Compound  Case  Theory  Remark  Result
a bilayer of GaSe-type GaInS2 (S-Ga-In-S from the bottom) in AbbA CbbC stacking  sites lettered from the bottom, anions in capitals  optB86b-vdW  not checked against measurements  energy relative to AbbA BaaB stacking -1.21 meV per unit cell; interlayer spacing between the facing atomic planes 3.006 Å; electrostatic potential step (vacuum above minus below) -680.0 mV; interlayer shear mode of rigid layers 15.8 cm-1; interlayer breathing mode of rigid layers 26.9 cm-1
Al/Al(111), single adatom at an A-type step with alternating Al and Sb edge atoms  -  r2SCAN+rVV10  the adatom is metastable, as it's lower once it enters or rearranges the surface; the added element's arrangement is assumed  energy at the step's foot relative to the terrace -0.548 eV
F on O's site in amorphous In-Zn oxide (In:Zn = 1:1)  at an O site originally bonded to Zn at 1.96 Å, In at 2.09 Å, In at 2.14 Å, Zn at 2.22 Å  HISS  a learned potential made the glass; not checked against measurements; one site in one model  Fermi level, counted upwards from the conduction band minimum, at which the ion takes two electrons and parts into a neutral O vacancy and a distant ion (charge +1) 0.49 eV
outward diffusion of N at the Al/Ir-terminated IrAl(110) surface  the most weakly bound atom of an adsorbed layer of 5.9 N atoms/nm² (3 per cell), with the others left on the surface, from its most stable site 2.15 to 4.3 Å deep to that up to 2.15 Å deep  RPBE + harmonic transition-state theory on rescaled rev-vdW-DF2 geometries and vibrations  not checked against measurements; the layer reconstructs the surface, and other reconstructions may be lower; a whole plane shifted sideways, so it may depend on the slab's size  log10 of the rate constant in s⁻¹ (200 °C) 3.2; log10 of the rate constant in s⁻¹ (300 °C) 4.9; log10 of the rate constant in s⁻¹ (400 °C) 6.1